GGA-PBEsol gives ordered Zr0.5Ti2.5GaO in Amm2, no. 38 (on the lattice of Hf5ZrGa2O2) a DOS within ~0.2 eV of EF of 0.652 states/eV per atom. v2-sregTM predicts that Ru2Sb3 in R-3c, no. 167 has a DOS within ~0.2 eV of EF of 0.636 states/eV per atom. LDA predicts that NiPtFe3Mn in Pm, no. 6 has a DOS within ~0.2 eV of EF of 1.392 states/eV per atom, a spin polarization P close to the Fermi level of 15.97 % and a maximum local spin moment of 2.339 μB. TASK gives Lu2Ni4InSi3 in P-4m2 a DOS within ~0.2 eV of EF of 0.472 states/eV per atom. LDA predicts that Ni3C (nickel carbide) in P6322, no. 182 (+1.5% biaxial strain in the (10-10) plane) has a DOS within ~0.2 eV of EF of 0.649 states/eV per atom. rev-vdW-DF2 predicts that GeTe (germanium telluride) in Pmma, no. 51 has a DOS within ~0.2 eV of EF of 0.257 states/eV per atom and a mean magnitude of the group velocity on the Fermi surface of 3.909 10⁵ m/s. LDA (VWN) gives HgPbSe2 in Amm2, no. 38 (at 4 GPa) a DOS within ~0.2 eV of EF of 0.331 states/eV per atom and a mean magnitude of the group velocity on the Fermi surface of 4.568 10⁵ m/s. MGGAC gives SnAlCa6O2 in Fm-3m, no. 225 a DOS within ~0.2 eV of EF of 0.554 states/eV per atom. r²SCAN gives CrTi4S4 in I4/m, no. 87 (on the lattice of V4CrS4) a DOS within ~0.2 eV of EF of 0.356 states/eV per atom. GGA-PBEsol gives Ga2HfFeMn in I-4m2, no. 119 (on the lattice of MnFeHfSi2) a DOS within ~0.2 eV of EF of 0.559 states/eV per atom, a spin polarization P close to the Fermi level of -12.70 %, a maximum local spin moment of 2.157 μB, a magnetocrystalline anisotropy energy density (positive for an easy axis) of 2.920 MJ/m³ and a μ_orb of the most magnetic element of 0.011 μB. GGA-PBEsol predicts that IrMg2Ca in Cmcm, no. 63 (-0.5% biaxial strain in the (001) plane) has a DOS within ~0.2 eV of EF of 0.404 states/eV per atom, a strain energy Es of 0.348 meV atom⁻¹ and a mean in-plane stress σ∥ (positive = tensile) of -0.487 GPa. r2SCAN-L predicts that Ti4Mg2CN in P-3m1, no. 164 has a DOS within ~0.2 eV of EF of 0.659 states/eV per atom. GGA-PBEsol gives Zn5MgBaP2 in P4/mmm, no. 123 (remark: doubtful) a DOS within ~0.2 eV of EF of 0.329 states/eV per atom. PBEsol+SOC gives Gd2NBi in P4/nmm a DOS within ~0.2 eV of EF of 0.216 states/eV per atom, a maximum local spin moment of 6.776 μB and a largest magnitude of the atomic orbital moment μL of 0.051 μB. LDA gives Al2Mo in I4/mmm, no. 139 a DOS within ~0.2 eV of EF of 0.898 states/eV per atom and a mean magnitude of the group velocity on the Fermi surface of 3.075 10⁵ m/s. r2SCAN-L predicts that PdPtCo6 in P4/mmm, no. 123 (+3.6% uniaxial strain along [110], other dimensions held) has a DOS within ~0.2 eV of EF of 1.007 states/eV per atom, a spin polarization P close to the Fermi level of -72.36 % and a maximum local spin moment of 1.885 μB. HSE gives InB3NP3 in Pm (at 3 GPa) a DOS within ~0.2 eV of EF of 0.130 states/eV per atom. HSE06+D3(BJ) gives In2Te3 (indium(III) telluride) in P3m1, no. 156 a DOS within ~0.2 eV of EF of 0.224 states/eV per atom. LDA gives kotulskite (PdTe) in P63/mmc a DOS within ~0.2 eV of EF of 0.528 states/eV per atom and a mean magnitude of the group velocity on the Fermi surface of 5.723 10⁵ m/s. HISS predicts that Fe3C2 in Cmcm (remark: doubtful: it relaxed to a cell whose proportions differ from the given one's by over 8%) has a DOS within ~0.2 eV of EF of 0.146 states/eV per atom, a spin polarization P close to the Fermi level of 59.81 % and a maximum local spin moment of 2.937 μB. MS2 predicts that Cu2Mo in I4/mmm, no. 139 has a DOS within ~0.2 eV of EF of 0.655 states/eV per atom and a mean magnitude of the group velocity on the Fermi surface of 5.134 10⁵ m/s. r²SCAN predicts that Sn2NiCuAg4 in Pm, no. 6 has a DOS within ~0.2 eV of EF of 0.339 states/eV per atom. LDA gives L12 Pt3Ti in Pm-3m, no. 221 (+1% uniaxial strain along [001]) (remark: doubtful) a DOS within ~0.2 eV of EF of 0.485 states/eV per atom. GGA-PBEsol gives Sc3ZrAu2 in P4/mmm a DOS within ~0.2 eV of EF of 0.901 states/eV per atom, a GH of 41.96 GPa, a polycrystalline Young's modulus (Hill) of 109.8 GPa, a single-crystal elastic constant C11 of 142.0 GPa, a single-crystal elastic constant C12 of 71.99 GPa and a single-crystal elastic constant C13 of 78.64 GPa. HSE gives Cu3Pt3Hf2 in Pmmm, no. 47 (at 6 GPa) a DOS within ~0.2 eV of EF of 0.408 states/eV per atom. LDA predicts that ReSTe in P63mc, no. 186 has a DOS within ~0.2 eV of EF of 0.784 states/eV per atom. r²SCAN gives Nb5Ni2 in I4/mmm (at 8 GPa) a DOS within ~0.2 eV of EF of 0.943 states/eV per atom. LDA predicts that Ag8V in I4/mmm, no. 139 (on the lattice of VPt8) has a DOS within ~0.2 eV of EF of 0.652 states/eV per atom, a spin polarization P close to the Fermi level of 43.65 % and a maximum local spin moment of 2.566 μB. r2SCAN+SOC gives MgHf2Pt4Zn in R-3m (-1.2% uniaxial strain along [0001]) a DOS within ~0.2 eV of EF of 0.454 states/eV per atom, a strain energy Es of 1.355 meV atom⁻¹ and a σ (uniaxial, tension positive) of -2.312 GPa. r2SCAN-L gives Zr4Mg2CN in P-3m1, no. 164 a DOS within ~0.2 eV of EF of 0.671 states/eV per atom. r²SCAN gives Au3PdSr4 in Pmm2, no. 25 (+1.5% uniaxial strain along [001]) (remark: doubtful) a DOS within ~0.2 eV of EF of 0.475 states/eV per atom. LDA gives BiZnCaSb in I4/mmm, no. 139 (+1% biaxial strain in the (100) plane, other dimensions held) a DOS within ~0.2 eV of EF of 0.175 states/eV per atom.